Computed values

Be3Zn3S4Se2 (No. 8), +1% uniaxial strain along [001], other dimensions held by PET-OMAD-S (machine-learned potential) → energy difference ΔE with respect to the unstrained lattice 0.813 meV atom⁻¹, applied uniaxial stress (σ > 0 for tension) 1.464 GPa
ReO3-type AlF3, +1% biaxial strain in the (001) plane by GGA-PBEsol → energy difference ΔE with respect to the unstrained lattice 2.419 meV atom⁻¹, average in-plane stress (σ_xx + σ_yy)/2 (tensile > 0) 3.236 GPa
YAlO3 (No. 167), +3% biaxial strain in the (0001) plane by GGA-PBE → energy difference ΔE with respect to the unstrained lattice 25.45 meV atom⁻¹, average in-plane stress (σ_xx + σ_yy)/2 (tensile > 0) 12.86 GPa
Ta3VO8 (P2/m), -2% biaxial strain in the (001) plane by CHGNet 0.3.0 (machine-learned potential) → energy difference ΔE with respect to the unstrained lattice 3.121 meV atom⁻¹, average in-plane stress (σ_xx + σ_yy)/2 (tensile > 0) -2.028 GPa